Simulation summary

scandium hafnium selenide (Sc2HfSe4) (space group C2/m) by DFT-r2SCAN → enthalpy of formation -1.7 eV atom⁻¹
HgGe4Br8 (space group C2/m) by r²SCAN+rVV10 → enthalpy of formation -0.5 eV atom⁻¹
manganese vanadium chloride (MnV5Cl12) (space group C2/m) by r²SCAN+U+rVV10 → enthalpy of formation -1.6 eV atom⁻¹
C2Br2F4 (space group P21/c) by r²SCAN+rVV10 → enthalpy of formation -1.1 eV atom⁻¹